Calculations on MgBa2SeO6 (Fm-3m, cubic) (biaxially strained by -2.4% in the (001) plane) with PBEsol yield an onset of strong absorption (10 per μm) of 5.692 eV, a reflectance at 589 nm of 14.84 %, a refractive index at 589 nm of 2.234, an extinction coefficient at 589 nm of 0.183, a refractive index at 193 nm of 2.503 and an extinction coefficient at 193 nm of 0.478.